Computed values

- Pt4S6TeSe [Cm]: revTPSS (remark: doubtful: it includes the strain energy of another functional's geometry) mixing enthalpy with respect to Pm Pt2S3Se and Pm Pt2S3Te 0.750 meV per atom